{"formula": "HfScCu", "sg": "I4mm", "xc": "r²SCAN", "remark": "doubtful", "room-temperature resistivity [uOhm cm]": 147.2}
{"formula": "Ta6CN2", "sg": "P312", "xc": "r²SCAN", "room-temperature resistivity [uOhm cm]": 23.9}
{"formula": "GaZn2Sc3", "sg": "P4/mmm", "xc": "GGA-PBEsol", "room-temperature resistivity [uOhm cm]": 36.5}
{"formula": "Ti3N2", "sg": "R-3c", "xc": "r²SCAN", "room-temperature resistivity [uOhm cm]": 44.2}